Computed values

Zr4SeS [C2/m] was studied in r²SCAN+SOC (remark: doubtful: it includes the strain energy of another functional's geometry), where its enthalpy of formation equals -1.13 eV/atom.
Within PET-OMat-S (machine-learned potential), Sn2Ir2SeS [No. 7] (2 + 2 superlattice) is found to have an enthalpy of formation of -0.40 eV/atom.